Computed values

formula; symmetry; theory; remark; E_f [eV atom⁻¹]
hexagonal BaPdP; P6_3/mmc, hexagonal; HSE; doubtful: it includes the strain energy of another functional's geometry; -1.08
cubic Ca2HgGe; Fm-3m, cubic; LDA; -; -0.69
monoclinic NbPt2S3Se3; Cm, monoclinic; optB88-vdW; doubtful: it includes the strain energy of another functional's geometry; -0.56
rhombohedral MgZn4S2Se3; R3m, rhombohedral; MACE-MPA-0 (machine-learned potential); -; -0.87
rhombohedral Ba3Pt2AuAs3; R32, rhombohedral; HSE; -; -1.10
MoRh; R-3m; optPBE-vdW; -; -0.04
trigonal BaMgAu2Ga2; P-3m1, trigonal; HSE; doubtful: it includes the strain energy of another functional's geometry; -0.60
YZrNi4Ga2; P-6m2; LDA; -; -0.62